DFT results

| Compound | System | Method | Result |
|---|---|---|---|
| second TS of Si-N bond scission by HF in aqueous solution (Si(NH2)2(OH)-NHSiH3 cluster model of silicon nitride) | no further explicit waters, etchant at 1 mol/L, associative path; at this point: H transfer | ωB97M-V/SMD//B3LYP-D4 | Si-N Wiberg bond order (bond to the leaving group) 0.43; intrinsic atomic orbital charge on the central Si 1.81 e; intrinsic atomic orbital charge on the leaving N -1.08 e |
| third intermediate, OH⁻(aq) cleavage of Si-N in Si(NH2)3-NH2 (Si₃N₄ cluster) | 1 further explicit water, etchant at 1 mol/L, associative path; at this point: adduct | ωB97M-V/SMD//B3LYP-D4 | Si-N Wiberg bond order (bond to the leaving group) 0.25; intrinsic atomic orbital charge on the central Si 1.73 e; intrinsic atomic orbital charge on the leaving N -0.79 e; Si-O Wiberg bond order (new bond) 0.67 |
| the second transition state in the aqueous cleavage of the Si-N bond of Si(CH3)3-NHSiH3 (a cluster model of SiCN) by OH⁻ with N(CH3)4⁺ | 3 further explicit waters, etchant at 1 mol/L, its parts already together, associative path; at this point: Si-N breaks and H transfer | ωB97M-V/SMD//B3LYP-D4 | Si-N Wiberg bond order (bond to the leaving group) 0.36; intrinsic atomic orbital charge on the central Si 1.48 e; intrinsic atomic orbital charge on the leaving N -1.07 e |
| second transition state in the aqueous cleavage of the Si-N bond of Si(OSiH3)3-NHSiH3 (a cluster model of silicon oxynitride) by H3PO4 with H3O⁺ | 3 further explicit waters, etchant at 1 mol/L, its parts already together, associative path; at this point: Si-N breaks | ωB97M-V/SMD//B3LYP-D4 | Si-N Wiberg bond order (bond to the leaving group) 0.15; intrinsic atomic orbital charge on the central Si 1.91 e; intrinsic atomic orbital charge on the leaving N -0.99 e |
| the fourth intermediate in the aqueous cleavage of the Si-N bond of Si(SiH3)2(NH2)-NHSiH3 (a cluster model of silicon-rich nitride) by OH⁻ | 3 further explicit waters, etchant at 1 mol/L, associative path; at this point: adduct | ωB97M-V/SMD//B3LYP-D4 | Si-N Wiberg bond order (bond to the leaving group) 0.41; intrinsic atomic orbital charge on the central Si 1.15 e; intrinsic atomic orbital charge on the leaving N -0.95 e |
| transition state 1 of the Si(OH)3-NHSiH3 + OH⁻ reaction in water (Si-N cleavage, silicon nitride cluster model) | no further explicit waters, etchant at 1 mol/L, associative path; at this point: Si-O forms | ωB97M-V/SMD//B3LYP-D4 | Si-N Wiberg bond order (bond to the leaving group) 0.74; intrinsic atomic orbital charge on the central Si 1.86 e; intrinsic atomic orbital charge on the leaving N -1.21 e; Si-O Wiberg bond order (forming bond) 0.19 |
| intermediate II of the aqueous-phase, H3PO4-assisted hydrolysis of Si–N in Si(NH2)3–NHBH2 (SiBN cluster) | 3 further explicit waters, etchant at 1 mol/L, associative path; at this point: adduct | ωB97M-V/SMD//B3LYP-D4 | Si-N Wiberg bond order (bond to the leaving group) 0.67; intrinsic atomic orbital charge on the central Si 1.76 e; intrinsic atomic orbital charge on the leaving N -0.95 e; Si-O Wiberg bond order (new bond) 0.75 |
| TS1 of aqueous Si–N scission by HF2⁻ with NH4⁺ in the SiN cluster model Si(NH2)2(OH)–NH2 | 3 further explicit waters, etchant at 1 mol/L, its parts already together, associative path; at this point: Si-F forms | ωB97M-V/SMD//B3LYP-D4 | Si-N Wiberg bond order (bond to the leaving group) 0.54; intrinsic atomic orbital charge on the central Si 1.81 e; intrinsic atomic orbital charge on the leaving N -0.80 e; Si-F Wiberg bond order (forming bond) 0.14 |